DFT results

| Compound | System | Functional | Remark | Maximum Gibbs energy rise from the reactants or any minimum to a later transition state at 25 °C [kJ/mol] | log10 of the Eyring rate constant per bond (s⁻¹) at 25 °C and 1 M etchant |
|---|---|---|---|---|---|
| Si–O bond cleavage in Si(OH)2F-OSi(OH)3 (a cluster model of SiO2) by NH3 in aqueous solution | explicit solvation by 3 further H2O, 1 mol dm⁻³ etchant, by an associative mechanism | ωB97M-V/C-PCM//B3LYP-D4 | this method missed its lab check | 90.5 | -3.1 |